Calculated properties

InGaAlAs3, (100) film, about 8 Å thick ({100} on the underlying tetragonal axes) by HSE06@PBE -> calculated direct band gap 1.779 eV